Calculated properties

crystal  system  theory  remark  Et − Ev (0/-1), 4H-SiC [eV]  Et − Ev (0/-2), 4H-SiC [eV]
regular C-C bond with added 2 H near the interface of SiO2 on the polar faces of 4H-SiC (model 4)  in the 4H-SiC, 1.1 Å away from interface 1 with SiO2, Si face (0001)  HISS  one site in one model; one charge is only metastable; the defect moves or rebonds away from this site; the same calculation in HSE06 missed its lab check  4.86  3.97